Computed values

Cu2Si (space group P-62m), neutral copper on the silicon site (site 1 of 2), 27-atom supercell, Cu-rich conditions
functional: DFT (r2SCAN)
formation enthalpy: -0.5 eV

Cd4Hg3S5Se2 (space group Cm), chlorine at the selenium position (next to 3 Cd and 1 Hg), substitution level 1/6
functional: DFT (r2SCAN)
substitution energy E_sub: -0.2 eV

Ba2MgP2 (space group Cmc21), (100)-oriented surface, 6.6 Å thick
functional: BEEF-vdW
IP: 3.4 eV

Sc2Co3Pt (space group R-3m)
functional: MACE-MPA-0 (machine-learned potential)
stiffness matrix element C44: 60.04 GPa
Poisson's ratio (Voigt–Reuss–Hill average): 0.333

Pd8Au2Te (space group C2/m), (100)-oriented surface, 13.7 Å thick
functional: hybrid DFT (HSE06)
WF: 5.1 eV

Ta2VMo3 (space group P4/mmm), (110)-oriented surface, 8.9 Å thick
functional: DFT (r2SCAN)
surface energy γ: 2.8 J m-2

Ir3Ni5Si8 (space group Cm), neutral Ni vacancy (next to 2 Ir, 2 Ni and 6 Si), 32-atom cell
functional: DFT (r2SCAN)
average displacement of first-nearest-neighbor atoms away from the defect site: -0.033 Å
largest displacement of a host atom: 0.200 Å

Ti5Co2 (space group P-1), scandium at the titanium position (12-fold site), substitution level 1/20
functional: MS-B86bl
remark: doubtful: it includes the strain energy of another functional's geometry
substitution energy E_sub: 0.9 eV